Computed values

[GGA-PBEsol] ordered Mg0.25Zn0.75S0.5Se0.5 [R3m], -0.5% strain applied along the [0001] axis: ε(0) = 9.0
[r²SCAN] ZnBeMgSe3 [P3m1], +1.2% [1-100]/[0001] shear strain: ε(0) = 8.3
[r²SCAN] Ca2V2O7 [P-1]: ε(0) = 13.6
[PBEsol+D4] ordered Mg0.75Hg0.25S [P-43m], ε_biax = +3% in the (110) plane, all other strains zero: ε(0) = 9.4
[r²SCAN+D3(BJ)] InKSe2 [P-3m1], at the lattice parameters of KScSe2: ε(0) = 12.1
[GGA-PBEsol] ordered MgSe0.2S0.4Te0.4 [Imm2]: ε(0) = 7.7
[GGA-PBEsol] Sr2P2O7 [C2/m]: ε(0) = 7.9 [experiment: Sr2P2O7 (α, Pnma): static permittivity 7.1 (ceramic, at microwave frequency)]
[GGA-PBEsol] CsBrF2 [Pnnm], +1% equibiaxial strain in (010): ε(0) = 6.0
[GGA-PBEsol] AlLuMgO4 [Imma], +1% strain applied along the [010] axis: ε(0) = 12.9
[r²SCAN] chalcopyrite InLiTe2, +2.4% equibiaxial strain in (110): ε(0) = 9.3 [experiment: unstrained InLiTe2 (tetragonal, I-42d): static permittivity 7.9]
[r²SCAN] HfS2 [P2_1/c]: ε(0) = 20.0 [experiment: HfS2 (CdI2 type, P-3m1): static permittivity 23.1 (in the basal plane, 298 K, from oscillator fit to reflectance, infrared reflectance)]
[GGA-PBEsol] Al3P2As [C222]: ε(0) = 10.9